## a 6-atom Nb cluster on bare TiN(111), ending in Ti, lowest heaped or upright form
PBEsol results
remark: the slab's magnetism may be an artefact
min. d(Nb–Nb), intracluster: 2.40 Å
shortest distance to a surface Ti atom: 2.42 Å
net Bader charge of the cluster: -1.94 e
total Hirshfeld spin moment of the cluster: 0.0 Bohr magnetons
adhesion energy relative to the free cluster frozen in its supported geometry (positive = bound): 18.53 eV

## Nb_4 cluster on monolayer MoTe2, most stable 3D or vertical isomer
r2SCAN+rVV10 results
min. d(Nb–Nb), intracluster: 2.51 Å
shortest distance to a surface Te atom: 2.71 Å
net Bader charge of the cluster: 1.51 e
total Hirshfeld spin moment of the cluster: 0.2 Bohr magnetons
adhesion energy relative to the free cluster frozen in its supported geometry (positive = bound): 3.96 eV